Calculated properties

crystal & symmetry & case & functional & result \\
\hline
AlZnMgCa & F-43m & under an applied pressure of 1.5 GPa & PET-MAD-S 1.6 (machine-learned potential) & lowest zone-centre optic mode frequency (negative when imaginary) 107.2 cm-1 \\
Cs3ClI2 & P-3m1 & - & MACE-MPA-0 (machine-learned potential) & formation energy from the elements -1.8 eV per atom \\
RhScMg & P-62m & - & DFT-PBEsol & DOS within ~0.2 eV of EF 0.628 states/eV per atom \\
ordered In0.25Al0.75P & I-42m & - & DFT (LDA) & theoretical minimum vertical band gap 1.614 eV \\